First-principles data

Formula, Space group, Functional, Remark, ΔH_mix relative to Ca2MgRh2 (Immm) and Ca2MgCo2 (Immm) [meV per atom]
Ca2MgCoRh, No. 15, HSE06, doubtful: the cell and its end members may not have kept one structure, -80.50